Simulation summary

* BiGeTe3 (P-31m): HSE06 absolute value of the HSE06 bandgap shift at 1% in-plane tension 15.5 meV
* AsTeSe2 (P1): HSE06 absolute value of the HSE06 bandgap shift at 1% in-plane tension 18.6 meV